Calculations on the gas-phase ion-pair formation e⁻ + InHMeCl → InHMe⁺ + Cl⁻ + e⁻ with ωB97M-V//ωB97X-D3(BJ) (remark: not checked against measurements) yield an Eth (thermochemical, 0 K) of 6.92 eV.